Calculated properties

Within r2SCAN+rVV10, C17H15ClCuN2O2 (space group P-1) is found to have a formation energy of -0.16 eV per atom.
Within DFT-r2SCAN, CoGaIrNi (space group F-43m) is found to have a plasma frequency of 5.11 eV, a rms Fermi velocity of 4.97 ×10⁵ m/s, a resistivity times mean free path of 12.6 ×10⁻¹⁶ Ω m² and a spin polarisation of current of 84 %.
Within r2SCAN+rVV10, CrInTe2 (space group P-3m1) is found to have a mean Bader basin volume (In) of 27.6 Å³, a mean Bader basin volume (Cr) of 12.7 Å³ and a mean Bader basin volume (Te) of 34.9 Å³.
Au9Bi2Sr (space group R-3m) was studied in DFT-r2SCAN, where its permittivity at 633 nm (ε1) equals -0.90 and its permittivity at 633 nm (ε2) equals 20.
Within DFT-r2SCAN, TiWNi6 (space group P-6m2) is found to have a permittivity at 633 nm (ε1) of 7.0 and a permittivity at 633 nm (ε2) of 45.
ordered Ba0.25Sr0.5Ca0.25Te (space group P2/m) was studied in DFT-HSE06, where its computed band gap equals 2.33 eV.
Sb2Si2Tm5 (space group Cmce) was studied in DFT-r2SCAN, where its field gradient Vzz (Si) equals 2.42 ×10²¹ V/m², its field gradient's asymmetry (Si) equals 0.22, its field gradient Vzz (Sb) equals -2.96 ×10²¹ V/m², its field gradient's asymmetry (Sb) equals 0.74, its quadrupole coupling size (Sb) equals 38.9 MHz and its highest NQR line (Sb) equals 10.7 MHz.
Within DFT-r2SCAN, BiPd6Zr (space group P4/mmm) is found to have a shear modulus of 56.7 GPa, a Young's modulus of 152 GPa, a Poisson ratio of 0.34, a density of 11.7 g/cm³, a hydrostatic bulk modulus of 157 GPa and a universal anisotropy index of 0.18.